When a monoclinic Y2HfGeO7(0 1 0) slab (Cm) (film thickness 13.9 Å) is calculated with GGA-PBEsol, the specific surface energy is 1.25 J/m^2.
We ran GGA-PBEsol on a rhombohedral InAlPAs(11-20) slab (R3m) (film thickness 4.1 Å) (remark: doubtful: it includes the strain energy of another functional's geometry) and found that its specific surface energy is 0.55 J/m^2.
We ran LDA on an epsilon-TiH2(1 0 1) slab (film thickness 10.2 Å) (remark: doubtful: it includes the strain energy of another functional's geometry) and found that its specific surface energy is 1.75 J/m^2.
When an alpha-TiPt(1 0 0) slab (film thickness 6.9 Å) is calculated with GGA-PBEsol, the specific surface energy is 2.12 J/m^2.
We ran GGA-PBEsol on an ilmenite-type MnNiO3(0001) slab (film thickness 18.2 Å) (remark: not the ground state; doubtful: it includes the strain energy of another functional's geometry) and found that its specific surface energy is 1.03 J/m^2.
When a (1 0 0)-oriented surface of argutite (GeO2) (film thickness 11.1 Å) is calculated with RPBE (remark: doubtful: it includes the strain energy of another functional's geometry), the specific surface energy is 0.49 J/m^2.
We ran optB88-vdW on an orthorhombic intermetallic AuGa(0 0 1) slab (Pnma) (film thickness 9.7 Å) (remark: doubtful: it includes the strain energy of another functional's geometry) and found that its specific surface energy is 0.95 J/m^2.
When a zinc blende GaBi(1 1 0) slab (F-43m) (film thickness 6.7 Å) is calculated with GGA-PBEsol, the specific surface energy is 0.43 J/m^2.
When a (1 0 0)-oriented surface of orthorhombic iron nickel boride (FeNiB2) (Pmn21) (film thickness 6.1 Å) is calculated with RPBE (remark: doubtful: it includes the strain energy of another functional's geometry), the specific surface energy is 2.86 J/m^2.
When a (0001)-oriented surface of trigonal scandium oxide (Sc2O3) (P-3m1) (film thickness 16.6 Å) is calculated with rigid-ion Morse (force field), the specific surface energy is 0.53 J/m^2.
We ran optB86b-vdW on a CsCl-type NiAl(1 1 0) slab (film thickness 8.1 Å) (remark: doubtful: it includes the strain energy of another functional's geometry) and found that its specific surface energy is 1.82 J/m^2.
When a hexagonal Tl2VCS(11-20) slab (P-6m2) (film thickness 5.2 Å) is calculated with r²SCAN (remark: doubtful: it includes the strain energy of another functional's geometry), the specific surface energy is 0.55 J/m^2.